Calculated properties

Ru(cyclo[CCHCHCHCH]) adsorbed on Ru(0001) precovered with 3.9 N per nm² (1.02 nm² cell) was studied in optB88-vdW//rev-vdW-DF2 (remark: the same calculation in rev-vdW-DF2 missed its lab check on clean surfaces; the layer rearranges into a higher form than its reference, and a lower one may exist; the search may have missed a lower arrangement of the layer; it binds differently on the clean surface), where its change in E_ads with respect to the pristine surface (positive = less strongly bound) equals 0.63 eV.
Within r2SCAN+rVV10//rev-vdW-DF2, atomic H adsorbed on Mo(110) precovered with 2.3 PhEt per nm² (1.75 nm² cell, PhEt: ethylbenzene) (remark: the same calculation in rev-vdW-DF2 missed its lab check on clean surfaces; the clean surface's cell may differ in width) is found to have a change in E_ads with respect to the pristine surface (positive = less strongly bound) of 0.03 eV.